Task: estimate the DFT (r2SCAN) result for Mg replacing Si in β-Si3N4 (space group P63/m) (charge 0, Cs symmetry, local vibrational mode: the highest of 6, mostly of atoms other than the defect's Mg) (remark: may lie within the host's longitudinal optical band).
Answer: KE(N)/KE(mode) for N at 1.92 Å from defect Mg (higher ratio of 2 such atoms) 0.46, proportion of the vibrational mode's kinetic energy carried by an N neighbour 1.92 Å away from the Mg of the defect (lesser share of 2 such neighbours) 0.31, largest single-atom fractional contribution to the kinetic energy of the mode among 4 nearby silicon atoms 0.05, fractional contribution of a nearby silicon atom to the kinetic energy of the mode (2nd highest of 4 such contributions) 0.05, fraction of the mode's kinetic energy on a nearby Si atom (3rd largest contribution among 4 such atoms) 0.04 and fraction of the mode's kinetic energy on a nearby Si atom (4th largest contribution among 4 such atoms) 0.03

Task: estimate the scalar-relativistic ωB97M-V result for the Ge–Lu pair (neutral atoms, isolated) (energy: CM frame, scattering: classical, potential: repulsive part, state: lowest found) (remark: not checked against measurements).
Answer: σMT(E = 100 eV) 4.55 Å², σMT(E = 300 eV) 2.90 Å², σMT(E = 1000 eV) 1.64 Å² and σMT(E = 3000 eV) 0.922 Å²

Q: What does LAK on r2SCAN geometries give for an O atom (bonded to 2 In and 1 Zn; 3.16 Å from the defect) at an O vacancy holding one H (charge -1; as H on metal; the missing O was bonded to 2 In and 2 Ga; nearest metals Ga at 1.8 Å, Ga at 2.3 Å, In at 2.5 Å, Zn at 3.4 Å and In at 3.5 Å) in non-crystalline InGaZnO4 formed by cooling at 270 kelvin per picosecond (remark: such values missed their lab check; a learned potential made the glass; the structure isn't a minimum in HSE06; it may ionize in a larger cell; metals trap two of the electrons, and in HSE06 such forms are almost never as stable as charge +1; includes a lasting rearrangement of the glass)?
A: The ¹⁷O C_Q is 4.83 MHz.

Task: estimate the LAK + Boltzmann transport with a constant relaxation time result for Bi9I2 (space group P21/m) (structure optimized with r2SCAN, axes chosen so that c > a > b) (remark: the same calculation in r2SCAN missed its lab check on Hall coefficients for a constant mean free path; without dispersion, so weakly bound layers or chains may lie too far apart; the mean Hall coefficient's sign depends on the scattering that is assumed; so anisotropic that a polycrystal's value can lie far from the mean).
Answer: 295 K ordinary Hall coeff. (low field, avg. over directions, − for electrons, + for holes) -8.89 ×10⁻¹⁰ m³/C

Q: What does HSE06 on r2SCAN+rVV10 geometries give for wurtzite GaN with La on 16.7% of the cation sites ((0001) film at -2% biaxial strain, one quasi-random Ga40La8N48 cell, lowest unconstrained path found for polarization reversal in 48 formula units) (remark: not checked against measurements)?
A: The ferroelectric switching barrier is 67.2 meV per formula unit.

Q: What does rev-vdW-DF2 give for the elementary step TaNF3* → TaF3* + N* over the nitrogen-terminated (10-11) facet of ε-phase TaN?
A: The Ta-N bond length in the transition state (breaking bond) is 4.91 Å, the magnitude of the imaginary vibrational wavenumber at the saddle point, slab kept rigid is 273 cm⁻¹, the net QTAIM charge on the adsorbate in the transition state is -0.88 e and the E_ZPE(TS) − E_ZPE(IS) is -0.03 eV.

Task: estimate the PBE0-D3(BJ)//ωB97X-D3(BJ) result for the gas-phase dissociative electron attachment e⁻ + TaMeCl3 → TaCl3 + CH3⁻ (remark: not checked against measurements; a ground state's spin is unsure).
Answer: thermochemical onset at 0 K 2.95 eV

Q: What does HSE06 ΔSCF on r2SCAN+rVV10 geometries give for a Cl atom (bonded to Sn of the surface) of the adsorbed product of the step HfCl4 → HfCl3* + Cl* on bare r-SnO2(110) (rutile phase) (adsorption density 0.78 nm⁻²) (remark: not checked against measurements; the product may have lower forms)?
A: The Cl 2p3/2 binding energy shift relative to Cl bonded to Hf in gas-phase HfCl4 is -1.87 eV.

Q: What does r2SCAN+rVV10 give for (001)-oriented m-Hf0.5Zr0.5O2 (P21/c) between two molybdenum (110) electrodes shorted to each other (8 cation planes thick, ordered alloy, clamped to the polar phase's lattice, twofold axis a along the polar phase's long axis, bcc Mo strained to fit the film, abrupt single-domain model) (remark: the same calculation in HSE06 missed its lab check)?
A: The interfacial EC − EF (top and bottom average) is 1.06 eV and the (Φp,top + Φp,bottom)/2 is 3.28 eV.

Q: What does HSE06+rVV10 on r2SCAN+rVV10 geometries give for one In atom on free-standing pristine monolayer InSe (where it lands, in a periodic sheet of 64 atoms) (remark: the spin state depends on the k-mesh)?
A: The top filled electronic level, measured from the vacuum level on the side where the atom sits is -3.85 eV and the energy of the lowest unoccupied state referenced to the atom-side vacuum level is -3.71 eV.

Q: What does rev-vdW-DF2 give for the NH3* ⟶ NH2* + H* dissociation on the mixed Ru/Si-terminated (110) facet of RuSi (CsCl type) (remark: not checked against measurements)?
A: The ΔrE for separately adsorbed species is 0.46 eV.

Task: estimate the scalar-relativistic MP2 result for the S–In pair (neutral atoms, isolated) (lowest-energy state found, zero impact parameter, as a function of c.m. collision energy) (remark: not checked against measurements).
Answer: minimum internuclear distance at a collision energy of 1 eV 1.751 Å, minimum internuclear distance at a collision energy of 3 eV 1.681 Å, minimum internuclear distance at a collision energy of 10 eV 1.529 Å, minimum internuclear distance at a collision energy of 30 eV 1.314 Å, minimum internuclear distance at a collision energy of 100 eV 1.035 Å and minimum internuclear distance at a collision energy of 300 eV 0.802 Å

Task: estimate the RPBE ΔSCF on r2SCAN+rVV10 geometries result for a C atom (bonded to 3 H and C; one of 2 alike) of intact adsorbed acetylacetone (enol) on adsorbate-free Co (0001) facet (adsorption density 1.19 nm⁻²) (remark: its lab check passed, but had no case like this).
Answer: C 1s BE (vs. EF, one-point calibration to experiment) 284.58 eV

Task: estimate the HSE06 (partly with r2SCAN force constants) + T-matrix and Boltzmann transport result for Fe at an interstitial site in beta-Ga2O3 (space group C2/m) (isotropic average, +1 charge state, 3 unpaired spins, electron-phonon scattering not included) (remark: the same calculation in r2SCAN missed its lab check on dopants that give free carriers; the defect's scattering is probably a little low; leaves out scattering by the defect's spin or reorientation; rough, as an atom is too loosely held to be harmonic).
Answer: lattice thermal conductivity κL (300 K, 1e17 defects/cm³) 16.2 W/m·K, phonon heat conductivity for 1 × 10¹⁸ defects per cubic centimetre at 300 K 16.2 W/m·K, lattice thermal conductivity at 300 K for a defect concentration of 1 × 10¹⁹ cm⁻³ 15.5 W/m·K, lattice heat conductivity for 1 × 10²⁰ defects per cubic centimetre at 300 K 12.4 W/m·K and lattice thermal conductivity (LTC) with 1 × 10^21 defects/cm^3 at T = 300 K 6.52 W/m·K

Task: estimate the hybrid DFT (HSE06) result for interstitial H in amorphous Ga-Zn oxide (Ga:Zn = 1:5) (150-atom sample no. 4, Fermi level at the conduction band minimum, against ½H2) (remark: a learned potential made the glass; not checked against measurements).
Answer: defect formation energy at the lowest-energy site, q = +1 -0.71 eV and formation energy at the most stable site in charge state -1 (hydride only at charge -1) 0.10 eV

Q: What does rev-vdW-DF2//r2SCAN+rVV10 give for a full inhibitor layer of benzaldehyde (bound by benzaldehyde → C7H5O* + ½ H2) on bare (110) face of tungsten (1.48 nm² supercell, coverage of 2.0 molecules/nm²) (remark: r2SCAN+rVV10 missed its lab check on layers' densities and losses)?
A: The average reaction energy per molecule is -3.50 eV and the reaction energy for refilling the vacancy left by the most weakly bound molecule is -3.44 eV.